Simulation summary

Compound & Space group & Functional & Conduction-band effective mass [m0] \\
\hline
hexagonal NaCdP (sodium cadmium phosphide) & P6$_3$/mmc & DFT-r2SCAN & 0.08 \\
rhombohedral Sc$_2$Ga$_2$AlN$_5$ (scandium gallium aluminum nitride) & R3m & EV93 & 0.52 \\